| compound | space group | case | theory | remark | result |
|---|---|---|---|---|---|
| K_Ta in a-Ir45Ta55 | - | arithmetic mean over sites | r2SCAN meta-GGA | a learned potential made the glass | Bader charge of K 0.53 e; volume assigned to potassium by Bader partitioning of the charge density 13.8 Å3; magnetic moment of the potassium atom, m(K) 0 Bohr magnetons; shortest interatomic distance from K 2.75 Å |
| an extra K atom in amorphous Ta3N5 | - | charge +1, mean over cells | r2SCAN meta-GGA | a learned potential made the glass | Bader atomic charge of K at the migration starting point 0.80 e; total magnetization at the starting point of the migration path 0.0 Bohr magnetons; first-neighbor distance of K at the starting point of the migration path 2.50 Å; strain energy of the glass in the initial state of migration 0.17 eV |
| TiSi2 | Fddd | potassium diffusing by the vacancy mechanism, occupying the Si lattice site, associated with a missing Si atom, lattice constants in the order c > b > a | r2SCAN meta-GGA | - | Bader charge of K in the lowest-energy configuration 0.50 e; μ(K) in the lowest-energy state 0 Bohr magnetons; defect relaxation volume in the ground state 12.1 Å3; d_min(K-Ti) in the lowest-energy configuration 2.50 Å; d_min(K-Si) in the lowest-energy configuration 2.82 Å |
| Rh | Fm-3m | K migration by the vacancy mechanism, on Rh's site, paired with a vacancy of Rh | r2SCAN meta-GGA | - | QB(K, TS) from Bader charge analysis 0.56 e; magnetic moment of K at the transition state 0 Bohr magnetons; relaxation volume at the saddle point 7.2 Å3; d_min(K-Rh) at the TS 2.66 Å |